Computed values

1. the reaction Ru(EtCp)(dmpd)* → Ru(EtCp)* + dmpd* on Ru(0001) precovered with 5.0 H per nm², 1.59 nm² cell, dmpd: 2,4-dimethylpentadienyl: harmonic transition-state theory on optB88-vdW//rev-vdW-DF2 (remark: the same calculation in rev-vdW-DF2 missed its lab check on clean surfaces' barriers; the search may have missed a lower arrangement of the layer; any barrier to entering the layer is left out; DFT didn't follow the whole path; may be too fast, as any rise to the separated fragments isn't counted) log₁₀ of the reaction probability per gas-surface collision at 300 °C, without blocking by the layer 0.0
2. bare W(110), reaction [C6H5N]H* + Ta(NMe2)5 → [C6H5N]Ta(NMe2)4* + HNMe2 (Ta(NMe2)5 = pentakis(dimethylamido)tantalum) at a full inhibitor layer of aniline (bound by aniline → C6H6N* + ½ H2; 2.0 per nm²), 1.48 nm² cell, gas at 10 Pa: transition-state theory on r2SCAN+rVV10 (remark: not checked against measurements; an unconfirmed saddle; with estimated vibrations) Arrhenius activation energy of the surface reaction starting from the adsorbed state at 250 °C 0.66 eV, log10(A / s⁻¹) for the reaction from the adsorbed state at 250 °C 9.6, log10 k_fwd (k_fwd in s⁻¹, adsorbed reactant) at 250 °C 3.3, log10 of the backward rate constant (s⁻¹) at 250 °C 8.6, log10 of the reaction probability at 250 °C -6.4
3. reaction Ni(EtCp)* → Ni(cyclo[C(CHCH3)CHCHCHCH])* + H* on Ni(111): r2SCAN+rVV10//rev-vdW-DF2 (remark: the same calculation in rev-vdW-DF2 missed its lab check) activation barrier relative to the adsorbed reactant 0.82 eV
4. gas-phase reaction Nb(CH3O)5 → Nb(CH3O)3(HCHO) + CH3OH: r2SCAN+rVV10//PBE0-D3(BJ) (remark: not checked against measurements) heat of reaction, ΔH, at 298 K 167.6 kJ mol⁻¹